First-principles data

crystal; space group; system; method; result
RbKF3; Imma, orthorhombic; -; r2SCAN meta-GGA; "electron density of states mass 11 m_e; effective density of conduction states at 300 K 9e+20 per cm³; distance to the next conduction band of its spin 0.00 eV; hole mass 3.3 m_e; hole density of states mass 10 m_e; effective density of valence states at 300 K 8.4e+20 per cm³"
Sc8Si3AsTe4; R-3m, rhombohedral; -; r2SCAN meta-GGA; "permittivity at 633 nm (ε1) 4.1; permittivity at 633 nm (ε2) 14"
Sr4AlSi3; Pmm2, orthorhombic; -; r2SCAN meta-GGA; "elastic constant (C44) 29.5 GPa; elastic constant (C55) 27.9 GPa; elastic constant (C66) 42.3 GPa"
LiNpTi2O8; C2/m; -; r²SCAN + SOC; "valence spin splitting 0.00 meV; valence spin splitting coefficient α 0.00 eV Å; conduction spin splitting 0.00 meV; conduction spin splitting coefficient α 0.00 eV Å"
BaSnOTe; Pnma, orthorhombic; -; r²SCAN+rVV10; "shear modulus 19.6 GPa; Young's modulus 49.9 GPa; Poisson ratio 0.27; density 5.96 g/cm³; hydrostatic bulk modulus 34.8 GPa; universal anisotropy index 2.5"
Pd2S3; Pmmn, orthorhombic; -; r²SCAN+rVV10; formation energy -0.31 eV/atom
C24H22CuN4O4; P-1, triclinic; -; r²SCAN+rVV10; "electrons per atom (filled shells, C 2p) 2.7; band centre from the valence band top (filled shells, C 2p) -5.36 eV; electrons per atom (filled shells, O 2p) 4.7; band centre from the valence band top (filled shells, O 2p) -4.69 eV"
La6RhIr; P-31c, trigonal; 193Ir Mössbauer resonance; r2SCAN meta-GGA; isomer shift against Ir metal (Ir) 3.91 mm/s